compound, symmetry, case, experiment, theory, remark, result
Zr4HfO10, "I4/m, no. 87", "vanadium dopant on a Hf site, 1 in 4", -, DFT (PBE), -, unit cell dimension a 8.060 Å; lattice constant c 5.099 Å; average nearest-neighbor distance at the 8-coordinate dopant site 2.135 Å; per-atom volume change ΔV/V_0 -0.816 %
In, "I4/mmm, no. 139", "neutral In vacancy, 27-atom cell, from the pure elements", "In (I4/mmm): vacancy formation energy = 0.48 eV (monovacancy, trapping model analysis, positron annihilation)", MACE-MPA-0 (machine-learned potential), doubtful, formation energy 0.4 eV
B4N3P, P3m1, "(11-20) surface, 5.4 Å film", -, r2SCAN meta-GGA, -, theoretical VBM–CBM gap 1.3 eV
NaAgLi2H8N4, C2, -, -, DFT (PBEsol), -, volumetric mass density 2.256 g/cm³; average nearest-neighbor distance ⟨d_NN⟩ 1.308 Å; unit cell dimension a 7.751 Å; lattice parameter b 10.18 Å; lattice constant c 5.370 Å; conventional unit-cell parameter β 133.5 °
211 MAX phase AlNb2C, -, -, -, r2SCAN meta-GGA, doubtful: it includes the strain energy of another functional's geometry, enthalpy of formation -0.6 eV atom⁻¹
AlGa2In2P5, "R3m, no. 160", -, -, DFT (PBEsol), -, "theoretical direct gap E_g,dir 0.890 eV"
BiLi5, "R32, no. 155", -, -, vdW-DF-cx, -, theoretical VBM–CBM gap 0.0 eV
SnSi2C3, "P3m1, no. 156", "neutral Sn vacancy (site 2 of 2), 36-atom cell", -, DFT (PBE), -, average outward movement of the atoms coordinating the defect site -0.056 Å; largest displacement of a host atom 0.178 Å
Fe3Co2Pt, P2/m, -, -, DFT (PBE), -, theoretical VBM–CBM gap 0.0 eV
TiO2, Pnma, "Nb substituting for Ti, 1 in 8", -, DFT (PBEsol), -, unit cell dimension a 6.020 Å; lattice parameter b 3.806 Å; lattice constant c 8.871 Å; average nearest-neighbor distance at the 5-coordinate dopant site 1.923 Å; per-atom volume change ΔV/V_0 2.717 %
MoNbS4, "P-3m1, no. 164", "As dopant on a S site (site 2 of 4), 12.5% As", -, GFN1-xTB (tight binding), doubtful: it relaxed to a cell whose proportions differ from the given one's by over 8%, average DOS within approximately ±0.4 eV of the Fermi level 0.650 states/eV per atom
Ga3InSb4, "P-43m, no. 215", "neutral Sb on the Ga site, 32-atom cell", -, r2SCAN meta-GGA, -, theoretical highest occupied to lowest unoccupied eigenvalue gap 0.000 eV